Calculated properties

When MoCl5 adsorbed on a full inhibitor layer of butanethiol (bound by BuSH + OH* → C4H9S* + H2O; 3.1 per nm²) on amorphous Ta2O5 with 4.7 OH per nm² (1.27 nm² cell) is calculated with r²SCAN+rVV10 (remark: one patch of a glass that a learned potential made; the slab has a lower form), the shortest distance from the molecule's Cl to the surface's Ta is 2.51 Å, the shortest distance from the molecule's Mo to an inhibitor's S is 2.45 Å, the height of the precursor's Mo above the undisturbed layer's top heavy atom is -1.4 Å and the net Bader charge of the adsorbed molecule is -0.36 e.